We ran DFT (r2SCAN) on trigonal Ga2O6U in P-31m and found that its ρ_calc is 7.83 g cm⁻³, its formation energy ΔEcp relative to the most competing phases is 35 meV per atom and its energy of cohesion is 5.69 eV/atom.
We ran PBEsol, harmonic on tetragonal O3Tc in P4/nmm and found that its minimum PBEsol ω_opt at Γ (< 0 if imaginary) is 314 1/cm, its ω_max(Γ) (PBEsol, no NAC) is 654 1/cm, its PBEsol frequency of the softest cell-doubling mode (negative values denote imaginary modes) is -27 1/cm, its most negative imaginary-mode wavenumber calculated with the PBEsol functional (0 if none) is -27 1/cm and its highest phonon frequency calculated with PBEsol is 951 1/cm.